DFT results

Q: What does GGA-PBE give for a neutral Hf monovacancy (v_Hf) (site 2 of 2) in Hf2TiVO8 (Pm) (24-atom cell)?
A: The largest local spin magnetic moment μ_spin is 0.407 μB.

Task: estimate the r2SCAN+D3(BJ) result for a neutral Ga monovacancy (V_Ga) in In3GaTe2Se2 (P3m1) (32-atom cell).
Answer: largest local spin magnetic moment μ_spin 0.071 μB

Task: estimate the GGA-PBEsol result for VSeO4 (P21/c).
Answer: largest local spin magnetic moment μ_spin 0.646 μB

Task: estimate the r²SCAN result for the (001) surface plane of LiCu2F5 (Cmcm) (4.9 Å film).
Answer: largest local spin magnetic moment μ_spin 0.738 μB

Task: estimate the r2SCAN+rVV10 result for MnSb2F12 (P-1).
Answer: largest local spin magnetic moment μ_spin 4.247 μB

Q: What does r²SCAN give for the (11-20) surface plane of O3-potassium chromium disulfide (7.2 Å film)?
A: The largest local spin magnetic moment μ_spin is 3.163 μB.

Q: What does MS2 give for the (010) surface of Li2MnO2F (Cc) (4.4 Å film)?
A: The largest local spin magnetic moment μ_spin is 3.522 μB.

Task: estimate the revPBE result for the (001) surface plane of europium monotelluride (Fm-3m) (15.9 Å film).
Answer: largest local spin magnetic moment μ_spin 7.033 μB

Task: estimate the GGA-PBEsol result for the (100) surface of CeFeSi (P4/nmm) (4.0 Å film).
Answer: largest local spin magnetic moment μ_spin 0.000 μB

Task: estimate the WC result for a nanosheet of CdCl2-type cobaltous chloride (R-3m) (1 layer).
Answer: largest local spin magnetic moment μ_spin 2.446 μB

Q: What does GGA-PBEsol give for a Nb-for-Zr substitution (Nb_Zr) (site 1 of 2) in ordered Hf0.25Zr0.75O2 (Pmm2) (1 in 6) (remark: doubtful)?
A: The largest local spin magnetic moment μ_spin is 0.716 μB.

Task: estimate the r²SCAN result for the (11-20) surface plane of MnZnS2 (P3m1) (3.8 Å film) (remark: not the ground state).
Answer: largest local spin magnetic moment μ_spin 4.403 μB